Calculated properties

Q: What does r2SCAN give for TiPtCu in I4mm?
A: The bare intraband plasma frequency ħω_p is 3.78 eV, the smallest eigenvalue of the unscreened plasma frequency tensor is 3.27 eV, the lowest plasmon energy is 12.56 eV, the interband threshold energy Eib is 0.57 eV, the absorptance averaged over the solar spectrum in the opaque limit is 50 % and the daylight transmittance of a 10 nm film is 27 %.

Task: estimate the r2SCAN result for La3Rh2CuIn3 in P-62m.
Answer: bare intraband plasma frequency ħω_p 3.55 eV, smallest eigenvalue of the unscreened plasma frequency tensor 2.52 eV, lowest plasmon energy 12.20 eV, plasmonic figure of merit −ε′/ε″ at 633 nm 0.13, absorptance averaged over the solar spectrum in the opaque limit 41 % and daylight transmittance of a 10 nm film 24 %

Task: estimate the r2SCAN result for Ti2Ni3CuAl2 in P3m1.
Answer: bare intraband plasma frequency ħω_p 3.04 eV, smallest eigenvalue of the unscreened plasma frequency tensor 1.80 eV, lowest plasmon energy 15.54 eV, absorptance averaged over the solar spectrum in the opaque limit 47 %, daylight transmittance of a 10 nm film 17 % and hyperbolic spectral bandwidth Δ(ħω) 0.00 eV

Task: estimate the r2SCAN result for Y3ScSi2 in Immm.
Answer: bare intraband plasma frequency ħω_p 2.44 eV, smallest eigenvalue of the unscreened plasma frequency tensor 1.73 eV, lowest plasmon energy 14.18 eV, absorptance averaged over the solar spectrum in the opaque limit 53 %, daylight transmittance of a 10 nm film 29 % and hyperbolic spectral bandwidth Δ(ħω) 0.00 eV

Q: What does r2SCAN give for Mn2FeRh in I-4m2?
A: The bare intraband plasma frequency ħω_p is 3.76 eV, the smallest eigenvalue of the unscreened plasma frequency tensor is 3.30 eV, the lowest plasmon energy is 10.99 eV, the absorptance averaged over the solar spectrum in the opaque limit is 41 %, the daylight transmittance of a 10 nm film is 17 % and the hyperbolic spectral bandwidth Δ(ħω) is 0.00 eV.

Q: What does r2SCAN give for YCu2Al5 in Immm?
A: The bare intraband plasma frequency ħω_p is 4.81 eV, the smallest eigenvalue of the unscreened plasma frequency tensor is 4.29 eV, the lowest plasmon energy is 15.18 eV, the absorptance averaged over the solar spectrum in the opaque limit is 36 %, the daylight transmittance of a 10 nm film is 11 % and the hyperbolic spectral bandwidth Δ(ħω) is 0.00 eV.

Task: estimate the r2SCAN result for Sc2ZrZn3 in P4/mmm.
Answer: bare intraband plasma frequency ħω_p 3.39 eV, smallest eigenvalue of the unscreened plasma frequency tensor 2.92 eV, lowest plasmon energy 13.99 eV, absorptance averaged over the solar spectrum in the opaque limit 48 %, daylight transmittance of a 10 nm film 24 % and hyperbolic spectral bandwidth Δ(ħω) 0.00 eV

Task: estimate the r2SCAN result for Y3SbS2 in P-3m1.
Answer: bare intraband plasma frequency ħω_p 3.54 eV, smallest eigenvalue of the unscreened plasma frequency tensor 2.96 eV, lowest plasmon energy 16.72 eV, plasmonic figure of merit −ε′/ε″ at 633 nm 0.31, absorptance averaged over the solar spectrum in the opaque limit 49 % and daylight transmittance of a 10 nm film 58 %

Q: What does r2SCAN give for In8Se in I4/mmm?
A: The bare intraband plasma frequency ħω_p is 5.85 eV, the smallest eigenvalue of the unscreened plasma frequency tensor is 5.52 eV, the lowest plasmon energy is 11.67 eV, the plasmonic figure of merit −ε′/ε″ at 633 nm is 1.2, the absorptance averaged over the solar spectrum in the opaque limit is 19 % and the daylight transmittance of a 10 nm film is 16 %.

Q: What does r2SCAN give for Pd2IrTe2 in Ibam?
A: The bare intraband plasma frequency ħω_p is 3.47 eV, the smallest eigenvalue of the unscreened plasma frequency tensor is 3.22 eV, the lowest plasmon energy is 18.66 eV, the absorptance averaged over the solar spectrum in the opaque limit is 45 %, the daylight transmittance of a 10 nm film is 24 % and the hyperbolic spectral bandwidth Δ(ħω) is 0.00 eV.

Q: What does r2SCAN give for TcIr in P-6m2?
A: The bare intraband plasma frequency ħω_p is 7.97 eV, the smallest eigenvalue of the unscreened plasma frequency tensor is 7.81 eV, the absorptance averaged over the solar spectrum in the opaque limit is 32 %, the daylight transmittance of a 10 nm film is 6 %, the hyperbolic spectral bandwidth Δ(ħω) is 0.00 eV and the ⟨ε2^inter⟩ (800–2500 nm) is 29.

Q: What does r2SCAN give for Ti4PSe5 in C2/m?
A: The bare intraband plasma frequency ħω_p is 2.32 eV, the smallest eigenvalue of the unscreened plasma frequency tensor is 1.35 eV, the lowest plasmon energy is 19.92 eV, the absorptance averaged over the solar spectrum in the opaque limit is 54 %, the daylight transmittance of a 10 nm film is 40 % and the hyperbolic spectral bandwidth Δ(ħω) is 0.07 eV.

Q: What does r2SCAN give for LaRe4GeSi in Amm2?
A: The bare intraband plasma frequency ħω_p is 3.06 eV, the smallest eigenvalue of the unscreened plasma frequency tensor is 1.75 eV, the lowest plasmon energy is 16.55 eV, the absorptance averaged over the solar spectrum in the opaque limit is 53 %, the daylight transmittance of a 10 nm film is 28 % and the hyperbolic spectral bandwidth Δ(ħω) is 0.00 eV.

Task: estimate the r2SCAN result for AuIn4 in Ccce.
Answer: bare intraband plasma frequency ħω_p 6.59 eV, smallest eigenvalue of the unscreened plasma frequency tensor 6.14 eV, lowest plasmon energy 10.72 eV, plasmonic figure of merit −ε′/ε″ at 633 nm 1.4, absorptance averaged over the solar spectrum in the opaque limit 18 % and daylight transmittance of a 10 nm film 15 %

Q: What does r2SCAN+rVV10 give for La4IrPS2 in P2/m?
A: The bare intraband plasma frequency ħω_p is 2.38 eV, the smallest eigenvalue of the unscreened plasma frequency tensor is 1.95 eV, the lowest plasmon energy is 11.96 eV, the absorptance averaged over the solar spectrum in the opaque limit is 66 %, the daylight transmittance of a 10 nm film is 50 % and the hyperbolic spectral bandwidth Δ(ħω) is 0.01 eV.

Task: estimate the r2SCAN result for Sr2PdAl3 in R-3m.
Answer: bare intraband plasma frequency ħω_p 4.76 eV, smallest eigenvalue of the unscreened plasma frequency tensor 4.49 eV, lowest plasmon energy 12.54 eV, plasmonic figure of merit −ε′/ε″ at 633 nm 0.70, absorptance averaged over the solar spectrum in the opaque limit 34 % and daylight transmittance of a 10 nm film 34 %

Q: What does r2SCAN give for HfZr3N in Pm-3m?
A: The bare intraband plasma frequency ħω_p is 4.33 eV, the lowest plasmon energy is 12.81 eV, the absorptance averaged over the solar spectrum in the opaque limit is 43 %, the daylight transmittance of a 10 nm film is 23 % and the ⟨ε2^inter⟩ (800–2500 nm) is 30.

Q: What does r2SCAN give for Sc2PdPtGa4 in Amm2?
A: The bare intraband plasma frequency ħω_p is 4.23 eV, the smallest eigenvalue of the unscreened plasma frequency tensor is 3.71 eV, the lowest plasmon energy is 14.40 eV, the absorptance averaged over the solar spectrum in the opaque limit is 44 %, the daylight transmittance of a 10 nm film is 24 % and the hyperbolic spectral bandwidth Δ(ħω) is 0.00 eV.

Q: What does r2SCAN give for Nb4Ge2C in Pbam?
A: The bare intraband plasma frequency ħω_p is 3.05 eV, the smallest eigenvalue of the unscreened plasma frequency tensor is 2.69 eV, the lowest plasmon energy is 19.77 eV, the absorptance averaged over the solar spectrum in the opaque limit is 46 %, the daylight transmittance of a 10 nm film is 20 % and the hyperbolic spectral bandwidth Δ(ħω) is 0.00 eV.

Task: estimate the r2SCAN result for ErCo2Si2 in I4/mmm.
Answer: bare intraband plasma frequency ħω_p 4.11 eV, smallest eigenvalue of the unscreened plasma frequency tensor 3.50 eV, lowest plasmon energy 17.72 eV, plasmonic figure of merit −ε′/ε″ at 633 nm 0.22, absorptance averaged over the solar spectrum in the opaque limit 45 % and daylight transmittance of a 10 nm film 38 %

Task: estimate the r2SCAN result for CaPdAgIn in F-43m.
Answer: bare intraband plasma frequency ħω_p 6.68 eV, lowest plasmon energy 11.30 eV, plasmonic figure of merit −ε′/ε″ at 633 nm 2.7, absorptance averaged over the solar spectrum in the opaque limit 24 %, daylight transmittance of a 10 nm film 56 % and ⟨ε2^inter⟩ (800–2500 nm) 25

Task: estimate the r2SCAN result for Ba2Pt3InGa4 in P-4m2.
Answer: bare intraband plasma frequency ħω_p 4.13 eV, smallest eigenvalue of the unscreened plasma frequency tensor 2.69 eV, lowest plasmon energy 11.84 eV, plasmonic figure of merit −ε′/ε″ at 633 nm 0.36, absorptance averaged over the solar spectrum in the opaque limit 38 % and daylight transmittance of a 10 nm film 28 %

Q: What does r2SCAN give for Pd6Al in R-3m?
A: The bare intraband plasma frequency ħω_p is 4.28 eV, the smallest eigenvalue of the unscreened plasma frequency tensor is 4.11 eV, the plasmonic figure of merit −ε′/ε″ at 633 nm is 0.53, the absorptance averaged over the solar spectrum in the opaque limit is 32 %, the daylight transmittance of a 10 nm film is 27 % and the hyperbolic spectral bandwidth Δ(ħω) is 0.00 eV.

Q: What does r2SCAN give for ScRhPt6 in P4/mmm?
A: The bare intraband plasma frequency ħω_p is 5.03 eV, the smallest eigenvalue of the unscreened plasma frequency tensor is 4.81 eV, the plasmonic figure of merit −ε′/ε″ at 633 nm is 0.03, the absorptance averaged over the solar spectrum in the opaque limit is 32 %, the daylight transmittance of a 10 nm film is 13 % and the hyperbolic spectral bandwidth Δ(ħω) is 0.00 eV.